First-principles data

r2SCAN+rVV10 run on P-4m2 AlInP2 (100) [zincblende (110)]/Fm-3m Rb2PbCl6 (110) finished: work of separation = 1.35 J m⁻², minimum atom–atom distance between film and substrate = 2.10 Å, interface dipole potential step ΔV = -0.47 eV